Calculated properties

Within LDA, GaIn4As5 (space group Cm) is found to have a formation energy of -0.22 eV/atom. Within SCAN, TiZr5O3 (space group P31m) (remark: doubtful: it includes the strain energy of another functional's geometry) is found to have a formation energy of -1.94 eV/atom. Within LDA, Cs2Sb2OTe3 (space group P1) (remark: doubtful: it includes the strain energy of another functional's geometry) is found to have a formation energy of -0.73 eV/atom. Within AM05, NbTaAs2P2 (space group Cm) (remark: doubtful: it includes the strain energy of another functional's geometry) is found to have a formation energy of -0.64 eV/atom.